Computed values

r²SCAN+rVV10 shifted to the HSE06 gap run on Th2CCl3 [C2/m] finished: calculated onset energy in excess of the band gap Eg = 0.28 eV, direct absorption edge (α = 10 μm⁻¹) = 1.68 eV, limiting efficiency of a 0.5-micrometre-thick solar cell based on the direct absorption spectrum = 19.0 %
DFT (r2SCAN) run on Pd6BeSb2 [P-62m, no. 189] finished: C_abs/V of a small sphere in water (400–700 nm) = 16 μm²/μm³, C_abs/V of a small sphere in water (700–1350 nm) = 5.5 μm²/μm³
r²SCAN+rVV10 run on Sr2BiSnS5 [Cmc21, no. 36] finished: V/N = 25.5 Å³/atom
DFT (r2SCAN) run on TiNi5Pt6 [Cmmm, no. 65] finished: Ti 3d contribution to N(EF) in states per eV per Ti atom = 0.33, Ni 3d contribution to N(EF) in states per eV per Ni atom = 1.10, Pt 5d contribution to N(EF) in states per eV per Pt atom = 0.46
DFT (r2SCAN) run on BaAg2VSeS3 [P1] finished: unscreened plasma frequency = 0.51 eV, r.m.s. Fermi speed = 1.75 ×10⁵ m/s, figure of merit ρ0λ = 365 ×10⁻¹⁶ Ω m², ħω_p,min = 0.43 eV, ωp,max = 0.56 eV, figure of merit ρλ along the optimal transport axis = 303 ×10⁻¹⁶ Ω m²
DFT (r2SCAN) run on Cs2TlZn3F12 [R-3m] finished: formation enthalpy = -2.48 eV per atom
DFT (r2SCAN) run on Na6HgF8 [Fm-3m, no. 225] finished: formation enthalpy = -2.65 eV per atom
DFT (r2SCAN) run on Fe12NiGe3 [Pm-3m, no. 221] finished: saturation magnetization = 1.91 T, spin polarization of the density of states at the Fermi level = -46 %